{"formula": "(11-20) ordered ZnS0.5Se0.5 surface", "sg": "No. 156", "case": "7.9 Å film", "xc": "PET-OMAD-S (machine-learned potential)", "surface energy per unit area [J/m²]": 0.37}
{"formula": "(11-20) YSc2AlN4 surface", "sg": "No. 160", "case": "6.4 Å film", "xc": "DFT (PBE)", "mean nearest-neighbour (NN) spacing [Å]": 2.017, "distance between the top and bottom atomic planes of the slab [Å]": 5.323, "closest atom–atom distance [Å]": 1.844}
{"formula": "AgCu2Sn", "sg": "No. 11", "case": "Fe_Cu defect (next to 2 Ag, 6 Cu and 4 Sn), 6.25% Fe", "xc": "DFT-LDA", "near-Fermi-level density of states (DOS, window half-width ≈ 0.4 eV) [states/eV per atom]": 0.324, "electron spin polarization in an energy window around E_F [%]": -18.69, "M_tot per cell [Bohr magnetons]": 2.147, "highest spin moment of any atom [Bohr magnetons]": 2.015}
{"formula": "InAlNSb", "sg": "P3m1", "xc": "DFT (PBE)", "near-Fermi-level density of states (DOS, window half-width ≈ 0.2 eV) [states/eV per atom]": 0.231}
{"formula": "Gd8O8Se3S", "sg": "P-3m1", "xc": "SevenNet-l3i5 (machine-learned potential)", "Hill shear modulus [GPa]": 49.51, "Young's modulus E in the Hill approximation [GPa]": 128.0, "elastic constant C11 [GPa]": 163.8, "elastic constant C12 [GPa]": 75.79, "elastic constant C13 [GPa]": 69.84, "elastic constant C33 [GPa]": 167.2}
{"formula": "(010) CoFe surface", "sg": "No. 38", "case": "4.0 Å film", "xc": "DFT (PBE)", "surface energy per unit area [J/m²]": 2.21}
{"formula": "Mg2AsCl", "sg": "No. 156", "case": "Te_Cl defect, under -1.2% of biaxial strain in the (0001) plane (on the ordered crystal's own axes), 1 in 9", "xc": "PBE+D3", "calculated largest E_g near the Fermi energy [eV]": 1.216, "calculated energy separation between the highest filled and lowest empty states [eV]": 0.000}
{"formula": "(010) In2AlP3 surface", "sg": "No. 44", "case": "12.2 Å film", "xc": "PBE+D3(BJ)", "CBM depth below vacuum [eV]": 3.80}